First-principles data

BiSn₃Te₄ in R3̄m by G₀W₀@r2SCAN → narrowing of the bands at the Fermi level by G0W0 from r2SCAN -2 %, occupied bandwidth by G0W0 from r2SCAN 8.60 eV, quasiparticle weight Z at the Fermi level by G0W0 from r2SCAN 0.749
LaTa₄O₁₂ in Im3̄m by G₀W₀@r2SCAN → narrowing of the bands at the Fermi level by G0W0 from r2SCAN -10 %, occupied bandwidth by G0W0 from r2SCAN 6.36 eV, quasiparticle weight Z at the Fermi level by G0W0 from r2SCAN 0.484